DFT results

| Formula | Case | Method | Remark | Result |
|---|---|---|---|---|
| S-substituted amorphous InGaZnO4 (7.7 O/nm² replaced, initially bare surface) | 1.16 nm² surface cell | r2SCAN+rVV10 | a rebuilt layer, which a real surface needn't reach; from a provisional projection; one patch of a glass that a learned potential made; the slab may be too thin | mean ICOHP of the intact back bonds to O before the modification (lifted surface Ga bonded to 2 S of the added atoms) -4.63 eV; mean ICOHP of the intact back bonds to O after the modification (lifted surface Ga bonded to 2 S of the added atoms) -6.50 eV |
| initially bare α-quartz SiO2(0001), closed by siloxane bridges, after replacing 4.9 O per nm² by S | 1.44 nm² cell | r2SCAN+rVV10 | from a provisional projection | mean ICOHP of the intact back bonds to O before the modification (surface Si bonded to 1 S of the added atoms) -9.10 eV; mean ICOHP of the intact back bonds to O after the modification (surface Si bonded to 1 S of the added atoms) -8.80 eV |
| initially bare tetragonal SrTiO3(001), TiO2-ended, after replacing 9.9 O per nm² by S | 1.21 nm² surface cell | r2SCAN+rVV10 | a rebuilt layer, which a real surface needn't reach; from a provisional projection | mean ICOHP of the intact back bonds to O before the modification (lifted surface Ti bonded to 3 S of the added atoms) -5.05 eV; mean ICOHP of the intact back bonds to O after the modification (lifted surface Ti bonded to 3 S of the added atoms) -5.59 eV |
| pristine hexagonal-phase La2O3(0001) slab after HBr adsorption at 7.5 per nm² | 1.20 nm² surface cell | r2SCAN+rVV10 | a rebuilt layer, which a real surface needn't reach; from a provisional projection | mean ICOHP of the intact back bonds to O before the modification (surface La bonded to 1 Br of the added atoms) -3.58 eV; mean ICOHP of the intact back bonds to O after the modification (surface La bonded to 1 Br of the added atoms) -3.39 eV |